DFT results

At the r2SCAN+rVV10//rev-vdW-DF2 level, the reaction Ir(cod)(Cp)* → Ir(cyclo[CCH2CH2CHCHCH2CH2CH])(Cp)* + H* on Ir(111) precovered with 5.6 CO per nm² (1.61 nm² cell, cod: 1,5-cyclooctadiene) (remark: the same calculation in rev-vdW-DF2 missed its lab check on clean surfaces' barriers; any barrier to entering the layer is left out) shows an ETS relative to the gas-phase reactant of -0.81 eV.